Simulation summary

compound	symmetry	method	resistivity times mean free path along worst axis [×10⁻¹⁶ Ω m²]
Ti2CuIn	I4/mmm	r2SCAN meta-GGA	54.0